First-principles data

TiNbAl2 (Pmmm), at 3 GPa by DFT-PBEsol → cell volume per atom 15.7 Å³/atom